First-principles data

compound  space group  case  theory  remark  result
Ru3AgCu2  P4/mmm  -  DFT (PBEsol)  -  volume per atom 13.4 Å3/atom
BIn2Sb3  P3m1, trigonal  -  PET-MAD-S 1.6+D3(BJ) (machine-learned potential)  -  elastic stiffness coefficient c44 21.29 GPa; Poisson's ratio (Hill) 0.302; theoretical Vickers hardness (Hv, empirical model) 3.502 GPa; speed of sound (longitudinal, polycrystalline) 3.729 km s⁻¹; isotropic aggregate VS 1.987 km s⁻¹; elastic-constant Debye temperature TD 216.3 K
PtS6SnTi  P3m1, trigonal  -  r2SCAN+D3(BJ)  -  effective mass of electrons 0.94 m_e
Se6Sn2Ti  C2/m, monoclinic  -2.4% strain applied along the [010] axis  rVV10  -  volume per atom 25.6 Å3/atom
BeGeN2  I-42d, tetragonal  (100) in-plane biaxial strain of +1.6%  TM  -  volume per atom 9.4 Å3/atom
Ag2GeSiSr  I4mm, tetragonal  -  PET-OMat-S (machine-learned potential)  without LO-TO splitting  highest-frequency Γ mode without LO–TO splitting 320 1/cm
B4YZr  P6/mmm, hexagonal  periodic 1/1 multilayer  DFT (PBEsol)  -  elastic stiffness coefficient c33 393.4 GPa; elastic stiffness coefficient c44 213.0 GPa; Drude plasma energy ħω_p averaged over directions 5.234 eV; bare in-plane plasma frequency ωp,ab 5.452 eV; c-axis unscreened plasma energy 4.769 eV; bulk resistivity × MFP, directional mean 12.66 10⁻¹⁶ Ω m²
CCaP2  R-3m, rhombohedral  -  DFT (PBEsol)  without LO-TO splitting  highest-frequency Γ mode without LO–TO splitting 1283 1/cm
MnFeZn4  P4/mmm  -  r2SCAN meta-GGA  doubtful  volume per atom 13.6 Å3/atom
LiTa3O8  C2/c  -  HSE06 hybrid DFT  -  theoretical bandgap 4.98 eV
Cr2Co  Fd-3m  -  WC  doubtful: the average over energy may be far from the value at the Fermi level itself, and can even change the other way  DOS within ~0.2 eV of EF 1.091 states/eV per atom
Lu2NiZn  Amm2, orthorhombic  -  r2SCAN meta-GGA  -  formation enthalpy -0.38 eV/atom
Ge2NP3  P21, monoclinic  -  PET-OMAD-S (machine-learned potential)  -  formation enthalpy 0.11 eV/atom
CeRbS2  R-3m, rhombohedral  +1.2% strain applied along the [1-100] axis  DFT (PBEsol)  without LO-TO splitting  highest-frequency Γ mode without LO–TO splitting 241 1/cm
RuPtO4  Cmmm  -  HSEsol  -  volume per atom 10.2 Å3/atom
KInO2  P63/mmc  on the lattice of KRhO2  MN15  -  theoretical Eg^dir 6.341 eV